DFT results

With HSE06, we obtain for the (F_i + C_O) complex in monoclinic zirconium dioxide (remark: C_O–F_i(+4) can rearrange into a lower defect; C_O–F_i(+3) can rearrange into a lower defect; C_O–F_i can rearrange into a lower defect) a (4+/3+) level relative to the valence band maximum of 1.96 eV and a (4+/3+) level's depth below the conduction band minimum of 3.25 eV.